At the B2GP-PLYP-D3(BJ)//ωB97X-D3(BJ) level, the gas-phase dissociation InMe(Me-amd) → In(Me-amd) + CH3 (Me-amd: N,N'-dimethylacetamidinato) (remark: not checked against measurements) shows a bond dissociation energy at 0 K of 0.80 eV.
At the r2SCAN+rVV10 level, the reaction O-H* + Ru(acac)3 → O-Ru(acac)2* + Hacac (Ru(acac)3 = tris(acetylacetonato)ruthenium) at a full inhibitor layer of acetic acid (bound by AcOH + OH* → C2H3O2* + H2O; 3.4 per nm²), less one molecule per cell, on amorphous SiO₂ surface with an OH density of 4.1 nm⁻² (lateral cell area: 1.45 nm²) (remark: one patch of a glass that a learned potential made; the slab has a lower form) shows a reacting H-O distance at the transition state (shorter of two) of 1.19 Å, a reacting H-O distance at the transition state (longer of two) of 1.24 Å, a reacting Ru-O distance at the transition state (shortest of 3) of 2.02 Å and a reacting Ru-O distance at the transition state (longest of 3) of 3.36 Å.
According to r2SCAN, an O atom (bonded to 1 In, 1 Ga and 1 Zn at 1.80 to 2.13 Å) in InGaZnO₄ (amorphous, low density, 4.75 g/cm³) (quenched, defect-free, sample ID 3) (remark: such values missed their lab check; a learned potential made the glass) has a quadrupole coupling C_Q of ¹⁷O of 5.78 MHz and a field-gradient asymmetry η of 0.23.
At the optB88-vdW//rev-vdW-DF2 level, CH₃C(CH)C(CH)CH₃* dissociation to CH₃C(C)C(CH)CH₃* + H* at the (101̄1) surface of ruthenium (remark: not checked against measurements) shows a reaction energy (each species adsorbed separately) of -0.59 eV.
According to ωB97M-V/C-PCM//B3LYP-D4, the process Nb(O)(OH)₂(ONb(O)(OH)₂) + H₂O → Nb(O)(OH)₃ + Nb(O)(OH)₃ under aqueous conditions (un-ionized molecules at 1 M in pure water, without explicit solvation) (remark: checked against only a few measurements) has a Gibbs energy of reaction at 25 °C of 4.9 kJ/mol.
At the r2SCAN level, hydrogen interstitial at the 90-degree Si-core basal-plane Shockley partial in carborundum (SiC) (space group #186) (4H polytype, Burgers vector 1/3⟨1-100⟩, line along ⟨11-20⟩, glide plane (0001), core structure: glide set, with the double-period reconstruction, one defect per 12.3 Å of line) shows a distance from H to its nearest atom (in the bulk, charge +1) of 1.11 Å and a Löwdin charge of H (in the bulk, charge +1) of 0.27 e.
At the RPBE//r2SCAN+rVV10 level, the reaction Mo(NMe2)4 → Mo(NMe2)3* + NMe2* (Mo(NMe2)4 = tetrakis(dimethylamido)molybdenum) on bare Mo(110) (1.12 nm² cell) (remark: r2SCAN+rVV10 missed its lab check on barriers; a higher saddle may lie on the way; other bonds change too) shows a transition-state energy (relative to the separated reactants) of -0.37 eV.
At the PBEsol level, a pseudomorphic Ni overlayer on Pt(110) (remark: the same calculation in r2SCAN+rVV10 missed its lab check on wetting) shows an energy per atom to add monolayer 1 from the unstrained bulk metal (negative if it wets) of -0.13 eV, an energy per atom to add monolayer 2 from the unstrained bulk metal of 0.66 eV, a change in surface energy from the first monolayer, against the bulk metal of -0.20 J/m², a binding energy per atom of the first monolayer against free atoms (positive if bound) of 5.59 eV and an energy per atom to bury the first monolayer under the substrate's top layer of 0.25 eV.
At the HSE06 level, an As dangling bond (backed by two Ga and one As) near the interface of Al2O3 on As-terminated GaAs(001) (1.2 Å into the GaAs from interface 2, the lower As-terminated (001) face of GaAs against Al2O3) (remark: one site in one model) shows a net spin moment (charge state -1) of 0.00 μB, a length of the As atom's shortest bond, to Ga (charge state -1) of 2.481 Å and an intrinsic atomic orbital (IAO) charge of the As atom (charge state -1) of -0.10 e.
At the r2SCAN level, oxygen vacancy (V_O) in amorphous indium gallium zinc oxide with In:Ga:Zn = 1:2:1 (model 4 (171 atoms/cell), Fermi level at EC, reservoir ½O₂) (remark: a learned potential made the glass; not checked against measurements) shows a formation energy at the most stable site (charge +2) of 1.82 eV and a formation energy at the most stable site (charge 0) of 2.74 eV.
At the HSE06 + Boltzmann transport with a constant mean free path level, β-AlB₄Lu (relaxed using the r2SCAN functional, c the shortest axis and b the longest) (remark: not checked against measurements) shows a transverse orbital magnetoresistance Δρ/ρ (averaged over three axes, with field times mean free path at 100 T nm) of 3.7 %, a transverse orbital magnetoresistance Δρ/ρ (averaged over three axes, with field times mean free path at 1000 T nm) of 65 %, a longitudinal orbital magnetoresistance Δρ/ρ (averaged over three axes, with field times mean free path at 100 T nm) of 2.0 % and a longitudinal orbital magnetoresistance Δρ/ρ (averaged over three axes, with field times mean free path at 1000 T nm) of 25 %.
According to scalar-relativistic CCSD(T), an isolated system of one neutral phosphorus atom and one neutral rubidium atom (zero of energy at infinitely separated atoms, lowest electronic state obtained) (remark: not checked against measurements) has an interaction energy (1.1 Å apart) of 80.33 eV, an interaction energy (1.2 Å apart) of 53.63 eV, an interaction energy (1.3 Å apart) of 35.73 eV, an interaction energy (1.4 Å apart) of 23.89 eV, an interaction energy (1.5 Å apart) of 16.09 eV and an interaction energy (1.6 Å apart) of 10.95 eV.
According to rev-vdW-DF2//r2SCAN+rVV10, bis(tert-butylimido)bis(dimethylamido)molybdenum adsorbed on NH₂/NH-terminated amorphous Si₃N₄ (4.3 NH₂/nm², 4.3 NH/nm²) (lateral cell area: 2.33 nm²) (remark: not checked against measurements; one patch of a glass that a learned potential made; the slab has a lower form) has a molecular adsorption energy (negative if bound) of -0.93 eV.
According to one-shot HSE06 on r2SCAN+rVV10 orbitals and geometries, a vacuum-separated Hf₀.₅Zr₀.₅O₂ (1̄11) slab containing 6 cation layers and constructed from the monoclinic structure (space group P21/c) (Hf and Zr in alternate planes, bare, doped with 1 Ge for Hf per 44 Å² cell, dopants in the second cation layer) (remark: not checked against measurements; the k-mesh can miss a band edge) has an ionisation energy (face near the dopants) of 7.49 eV, an ionisation energy (far face) of 7.59 eV, an electron affinity (face near the dopants) of 2.39 eV, an electron affinity (far face) of 2.48 eV and a theoretical band gap (counting any surface states) of 5.10 eV.
According to r2SCAN, an O atom (bonded to 1 In, 1 Ga and 1 Zn; 2.94 Å from the defect) at an O vacancy holding one H (charge +1; as H on metal; the missing O was bonded to 1 Ga and 2 Zn; nearest metals Zn at 1.9 Å, Ga at 1.9 Å, Zn at 2.3 Å, Zn at 3.5 Å and In at 3.6 Å) in non-crystalline In–Ga–Zn oxide with [In]:[Ga]:[Zn] = 1:1:4 (remark: such values missed their lab check; a learned potential made the glass) has a quadrupole coupling C_Q of ¹⁷O of -4.22 MHz and a field-gradient asymmetry η of 0.65.
At the RPBE//rev-vdW-DF2 level, an adlayer of atomic H on Si-terminated Mo3Si(110) (1.35 nm² cell) (remark: not checked against measurements; at best metastable in rev-vdW-DF2) shows a mean formation energy per adsorbate (20.7 per nm², against H2(g)) of 0.01 eV.
At the r2SCAN level, polar orthorhombic Hf₀.₅Zr₀.₅O₂ (space group Pca2_1) with 12.5% of the cations replaced by Y and 6.25% by W (zero external stress, random alloy modelled by one Hf₁₃Zr₁₃Y₄W₂O₆₄ SQS) shows a mean static permittivity (at fixed strain) of 25.4, a static permittivity along the long axis a (at fixed strain) of 20.8, a static permittivity along b (at fixed strain) of 28.6 and a static permittivity along the polar axis c (at fixed strain) of 26.9.
At the PBE0-D3(BJ) on r2SCAN+rVV10 geometries level, one Xe atom in hydrogenated amorphous silicon nitride (SiN:H) with 20% H (modelled as Si44N62H26) (remark: not checked against measurements; the glass is a bond-switching model; in some cells counted from a lower form of the glass) shows a solution energy at the lowest site (from the free gas, negative if bound, median over 5 cells) of 0.57 eV.
According to HSE06, Cd-for-Sn substitution in a freestanding 1T-phase SnS₂ monolayer (remark: such sites, shapes and spins missed their lab check) has a net spin moment (charge +2) of 0.0 μB, a distance from the Cd atom to its nearest neighbour, S (charge +2) of 2.41 Å, a Bader charge of the Cd atom (charge +2) of 0.94 e, a net spin moment (charge +1) of 1 μB, a distance from the Cd atom to its nearest neighbour, S (charge +1) of 2.52 Å and a Bader charge of the Cd atom (charge +1) of 0.93 e.
At the r2SCAN level, the Li_Ga–Cl_O complex in monoclinic gallia (ground-state configuration in each charge state) (remark: not checked against measurements) shows a relaxation volume (charge 0) of 9.1 Å³.
At the scalar-relativistic r2SCAN level, an isolated system of one neutral nitrogen atom and one neutral nickel atom (lowest-energy spin-unrestricted solution found) shows an expectation value of S² (0.4 Å apart) of 0.77, an expectation value of S² (0.45 Å apart) of 3.76, an expectation value of S² (0.5 Å apart) of 3.75, an expectation value of S² (0.6 Å apart) of 3.75, an expectation value of S² (0.7 Å apart) of 3.75 and an expectation value of S² (0.8 Å apart) of 3.75.
According to PBE0-D3(BJ), gaseous NHCHCHNH has a N-H distance of 1.02 Å, a C-N distance of 1.27 Å, a C-H distance of 1.09 Å and a C-C distance of 1.47 Å.
At the harmonic transition-state theory on optB88-vdW//rev-vdW-DF2 level, the reaction between adsorbed SiH₄ and adsorbed Cl giving adsorbed SiH₃ and adsorbed HCl on Si-terminated C49-TiSi₂(021) (indexed with a < c < b) (remark: the same calculation in rev-vdW-DF2 missed its lab check on barriers; DFT didn't follow the whole path) shows a log10 of the forward rate constant in s⁻¹ (200 °C, per site at unit coverages) of 2.2, a log10 of the forward rate constant in s⁻¹ (300 °C, per site at unit coverages) of 4.0, a log10 of the forward rate constant in s⁻¹ (400 °C, per site at unit coverages) of 5.3 and a log10 of the backward rate constant in s⁻¹ (300 °C, per site at unit coverages) of 8.1.
According to transition-state theory on RPBE with r2SCAN+rVV10's prefactor, a single copper adatom on the (110) surface of tantalum whose outermost layer is 25 at.% copper (remark: not checked against measurements; the added element's arrangement is assumed) has a rate per path of hopping in the easiest direction (25 °C) of 1.9e+06 s⁻¹, a rate per path of hopping in the easiest direction (100 °C) of 3.2e+07 s⁻¹, a rate per path of hopping in the easiest direction (250 °C) of 8.2e+08 s⁻¹ and a rate per path of hopping in the easiest direction (400 °C) of 5e+09 s⁻¹.